Simulation summary

At the RPBE ΔSCF on r²SCAN+rVV10 geometries level, a Sn atom (bonded to 4 Cl) of intact adsorbed SnCl4 on bare, unpassivated (100) TiN (surface coverage 0.86 nm⁻²) (remark: not checked against measurements) shows a core-level Sn 3d5/2 binding-energy shift (relative to Sn bonded to 4 Cl in gaseous SnCl4, after adding the adsorbate-free surface's work function) of -5.25 eV. According to r²SCAN with semicore states, a Ga atom (bonded to 4 O at 1.80 to 1.91 Å) in amorphous In-Ga-Zn oxide (In:Ga:Zn = 1:4:1) (defect-free, quenched sample 6) (remark: such values missed their lab check; a learned potential made the glass; the sign means little, as η is near 1) has a quadrupole coupling C_Q of ⁷¹Ga of -23.7 MHz.